Calculated properties

Q: What does DFT (PBEsol) give for La2Pd4GeAs3 [P-4m2]?
A: The D(E) averaged from about 0.4 eV below to about 0.4 eV above EF is 0.426 states/eV per atom.

Task: estimate the r2SCAN+SOC result for Si(C) (4-fold site) in calcium acetylide-III [C2/m, monoclinic] (sublattice concentration 1/48) (remark: doubtful: it includes the strain energy of another functional's geometry).
Answer: substitution energy 2.5 eV

Task: estimate the MS-PBEl result for monoclinic TiPt3Ag2 [P2/m, monoclinic].
Answer: D(E) averaged from about 0.4 eV below to about 0.4 eV above EF 0.430 states/eV per atom

Task: estimate the HSE06 hybrid DFT result for a (110)-oriented tetragonal BeCdSe2 surface [I-42d, tetragonal] (4.0 Å thin film).
Answer: theoretical bandgap 3.6 eV